Calculations on an O atom (bonded to 2 In and 1 Ga at 1.89 to 2.11 Å) in amorphous ternary oxide containing indium and gallium in a mole ratio of 1 to 2 (defect-free, quenched sample 3) with r2SCAN with semicore states (remark: such values missed their lab check; a learned potential made the glass) yield an oxygen-17 quadrupolar coupling C_Q of 3.23 MHz.
Calculations on an O atom (bonded to 1 In and 3 Zn; 3.20 Å from the defect) at interstitial H (charge +1; as a hydroxyl; nearest metals Zn at 2.4 Å, In at 2.5 Å, In at 2.6 Å, In at 2.7 Å and In at 3.0 Å) in amorphous phase of In-Ga-Zn-O with 5:1:6 cation stoichiometry with LAK on r2SCAN geometries (remark: such values missed their lab check; a learned potential made the glass; the structure isn't a minimum in HSE06; the sign means little, as η is near 1) yield an oxygen-17 quadrupolar coupling C_Q of 1.76 MHz.
With HSE06 on r2SCAN geometries, we obtain for an O atom (bonded to 3 Zn; to 4 Zn without the defect; 2.51 Å from the defect) at interstitial H (charge +1; as a hydroxyl; nearest metals Zn at 2.4 Å, Zn at 2.4 Å, Zn at 2.6 Å, Zn at 2.6 Å and In at 2.7 Å) in amorphous ternary oxide containing indium and zinc in a mole ratio of 1 to 5 (remark: such values missed their lab check; a learned potential made the glass) an oxygen-17 quadrupolar coupling C_Q of 3.39 MHz.
Calculations on an O atom (neighbours In at 2.10 Å (which has 3 O), In at 2.10 Å (5 O), In at 2.24 Å (6 O); 2.3 Å from the defect) at an O vacancy (charge 0; the missing O was bonded to 4 In; nearest metals In at 1.4 Å, In at 2.0 Å, In at 2.4 Å, In at 2.8 Å and Zn at 3.7 Å) in amorphous ternary oxide containing indium and zinc in a mole ratio of 2 to 1 with r2SCAN meta-GGA (remark: such values missed their lab check; a learned potential made the glass) yield an oxygen-17 quadrupolar coupling C_Q of 5.24 MHz and a ηQ of 0.33.